Q: What does r2SCAN on HSE06 geometries give for a magnesium–vacancy defect pair (MgB–VN) in hexagonal BN (at the measured lattice, charge +1, spin 1/2, about Cs symmetry, nucleus: B with 3 N at 1.44 to 1.45 Å, 3.78 Å from the atom with the most spin, mean of 2 alike)?
A: The ¹¹B quadrupolar coupling constant C_Q is 3.75 MHz and the site spin magnetisation (Voronoi-cell integration) is 0.004 electrons.